DFT results

the reaction RhO(MeCp)* → Rh(MeCp)* + O* on Rh(100) was studied in rev-vdW-DF2 (remark: this method puts whole depositions too far uphill; a bond is so stretched that an adsorbate may be little more than its pieces; a ligand is bound by another atom than usual; an adsorbate's ring lies on the surface, and has nearly left its metal), where its reaction energy relative to isolated adsorbed species, without coadsorbate interactions equals -0.22 eV.
the surface dissociation step Si₂Cl₆* + * → SiCl₂SiCl₃* + Cl* on Co/Si-terminated CoSi₂(110) was studied in r²SCAN+rVV10//rev-vdW-DF2 (remark: not checked against measurements), where its reaction energy relative to isolated adsorbed species, without coadsorbate interactions equals -1.34 eV.
The reaction SiCl3* → SiCl2* + Cl* (further dissociation; following Si2Cl6 → SiCl3* + SiCl3*; the grafted Si is bonded to one Ge of the surface; SiCl3 = trichlorosilyl) on uncovered Ge(100)-p(2×2) with buckled surface dimers (surface supercell of 1.28 nm²) was studied in rev-vdW-DF2//r²SCAN+rVV10 (remark: not checked against measurements), where its reaction energy ΔE equals 0.21 eV and its reaction energy to the product at the most stable site found equals -0.02 eV.
Within r²SCAN+rVV10//rev-vdW-DF2, the surface reaction CH₃CH₂O_ads → CH₃CHO_ads + H_ads on single-crystal Pt(111) (remark: not checked against measurements) is found to have a reaction energy relative to isolated adsorbed species, without coadsorbate interactions of -0.46 eV.
Within r²SCAN+rVV10//rev-vdW-DF2, SiH₄(a) → SiH₃(a) + H(a) on the Mo(321) surface with a preadsorbed iodine density of 6.3 atoms/nm² (A = 1.11 nm²) (remark: not checked against measurements; an adsorbed state may be short-lived; it may split as it lands) is found to have a reaction energy relative to isolated adsorbed species, without coadsorbate interactions of -1.31 eV.
Within r²SCAN+rVV10//rev-vdW-DF2, the SiCl₂CH₃* fragmentation step giving CH₃* + SiCl₂* on an W(110) slab (remark: not checked against measurements) is found to have a reaction energy relative to isolated adsorbed species, without coadsorbate interactions of -0.20 eV.
Within rev-vdW-DF2, the step CH₃CH₂OH* + F* → CH₃CH₂O* + HF* on Ru(0001) with a preadsorbed F coverage of 11.8 nm⁻² (A = 1.02 nm²) (remark: not checked against measurements; an adsorbed state may be short-lived) is found to have a reaction energy relative to isolated adsorbed species, without coadsorbate interactions of -0.14 eV.
CH₃C(CH₂)CH₂* → CH₃C(CH)CH₂* + H* on Al/Cu-terminated θ-CuAl₂(101) was studied in rev-vdW-DF2 (remark: not checked against measurements; the surface itself rearranges), where its reaction energy relative to isolated adsorbed species, without coadsorbate interactions equals 0.20 eV.
the Al(CH₃)₂Cl₂* → Al(CH₃)₂Cl* + Cl* step on the (001) face of Al/Cu-terminated η2-CuAl, indexed with b < c < a was studied in optB88-vdW//rev-vdW-DF2 (remark: this method puts whole depositions too far uphill), where its reaction energy relative to isolated adsorbed species, without coadsorbate interactions equals -0.13 eV.
the reaction Si3H8* → SiH3SiH2SiH2* + H* on Ni/Si-terminated NiSi(111) precovered with 2.6 PF3 per nm² (1.16 nm² cell) was studied in rev-vdW-DF2 (remark: not checked against measurements; an adsorbed state may be short-lived), where its reaction energy relative to isolated adsorbed species, without coadsorbate interactions equals -1.25 eV.